amorphous 1:1:2 indium-gallium-zinc oxide, Zn atom (neighbours O at 1.86, 1.87 and 1.97 Å; nearest metal Ga at 2.89 Å; 2.34 Å from the defect) at an O vacancy (charge +1; the missing O was bonded to 2 Ga and 1 Zn; nearest metals Ga at 1.9 Å, Zn at 2.3 Å, Ga at 2.4 Å, Zn at 3.1 Å and Ga at 3.5 Å) | LAK on r2SCAN geometries (remark: a learned potential made the glass; this form is never the stable one in HSE06) | net s spin on the atom (in its PAW sphere): 0.008 electrons | net p spin on the atom (in its PAW sphere): 0.025 electrons | net d spin on the atom (in its PAW sphere): 0.025 electrons
amorphous In-Ga-Zn oxide (In:Ga:Zn = 1:2:1), In atom (neighbours O at 2.11, 2.12, 2.14 and 2.18 Å; H at 1.98 Å; nearest metal Ga at 3.18 Å; 1.98 Å from the defect) at an O vacancy holding one H (charge 0; as H on metal; the missing O was bonded to 1 In, 1 Ga and 1 Zn; nearest metals Zn at 1.7 Å, Ga at 2.0 Å, In at 2.6 Å, Ga at 3.1 Å and Ga at 3.3 Å) | HSE06 on r2SCAN geometries (remark: a learned potential made the glass; it may ionize in a larger cell; this form is never the stable one in HSE06) | net s spin on the atom (in its PAW sphere): 0.038 electrons | net p spin on the atom (in its PAW sphere): 0.018 electrons | net d spin on the atom (in its PAW sphere): 0.006 electrons
InGaZnO<sub>4</sub> quenched into the amorphous state at 270 K ps⁻¹, In atom (neighbours O at 2.05, 2.06, 2.10, 2.21 and 2.22 Å; nearest metal Ga at 3.30 Å; 6.01 Å from the defect) at an O vacancy holding one H (charge 0; as H on metal; the missing O was bonded to 2 In and 1 Ga; nearest metals In at 2.0 Å, In at 2.1 Å, Ga at 2.2 Å, Ga at 3.4 Å and In at 3.5 Å) | LAK on r2SCAN geometries (remark: a learned potential made the glass; the structure isn't a minimum in HSE06; this form is never the stable one in HSE06) | net s spin on the atom (in its PAW sphere): 0.001 electrons | net p spin on the atom (in its PAW sphere): 0.002 electrons | net d spin on the atom (in its PAW sphere): 0.001 electrons
amorphous Ga-Zn oxide (Ga:Zn = 2:1), H atom (neighbours Ga at 1.72 Å (which has 3 O), Ga at 1.74 Å (4 O); nearest O at 2.69 and 2.82 Å) at an O vacancy holding one H (charge 0; as H on metal; the missing O was bonded to 2 Ga and 1 Zn; nearest metals Ga at 1.8 Å, Ga at 1.9 Å, Zn at 3.3 Å, Ga at 3.3 Å and Ga at 3.3 Å) | HSE06 on r2SCAN geometries (remark: a learned potential made the glass; the structure isn't a minimum in HSE06; it may ionize in a larger cell; this form is never the stable one in HSE06) | net s spin on the atom (in its PAW sphere): 0.002 electrons
amorphous In-Ga-Zn oxide (In:Ga:Zn = 2:3:1), In atom (neighbours O at 2.10, 2.15, 2.18, 2.18, 2.25 and 2.39 Å; nearest metal Ga at 3.07 Å; 4.1 Å from the defect) at an O vacancy with one H 6.0 Å away (charge 0; as H on metal; the missing O was bonded to 1 In and 2 Ga; the metals nearest to the vacant site are In at 2.0 Å, Zn at 2.2 Å, Ga at 2.5 Å, Ga at 3.0 Å and In at 3.1 Å) | LAK on r2SCAN geometries (remark: a learned potential made the glass; this form is never the stable one in HSE06) | net s spin on the atom (in its PAW sphere): 0.008 electrons | net p spin on the atom (in its PAW sphere): 0.004 electrons | net d spin on the atom (in its PAW sphere): 0.001 electrons
amorphous indium gallium oxide with an atomic In:Ga ratio of 1:2, Ga atom (neighbours O at 1.80, 1.93 and 1.97 Å; nearest metal Ga at 2.90 Å; 1.71 Å from the defect) with the most spin in its sphere at an O vacancy with one H 2.4 Å away (charge 0; as H on metal; the missing O was bonded to 2 In and 1 Ga; the metals nearest to the vacant site are Ga at 1.7 Å, In at 2.0 Å, In at 2.6 Å, In at 3.1 Å and Ga at 3.5 Å) | DFT (r2SCAN) (remark: a learned potential made the glass; this form is never the stable one in HSE06) | net s spin on the atom (in its PAW sphere): 0.167 electrons | net p spin on the atom (in its PAW sphere): 0.126 electrons | net d spin on the atom (in its PAW sphere): 0.001 electrons
amorphous Ga-Zn oxide (Ga:Zn = 1:2), Ga atom (neighbours O at 1.83, 1.90 and 1.91 Å; nearest metal Ga at 3.12 Å; 1.72 Å from the defect) with the most spin in its sphere at an O vacancy holding one H (charge 0; as H on metal; the missing O was bonded to 3 Ga; nearest metals Ga at 1.7 Å, Ga at 1.9 Å, Ga at 2.3 Å, Zn at 3.4 Å and Zn at 3.7 Å) | LAK on r2SCAN geometries (remark: a learned potential made the glass; it may ionize in a larger cell; this form is never the stable one in HSE06) | net s spin on the atom (in its PAW sphere): 0.162 electrons | net p spin on the atom (in its PAW sphere): 0.103 electrons | net d spin on the atom (in its PAW sphere): 0.000 electrons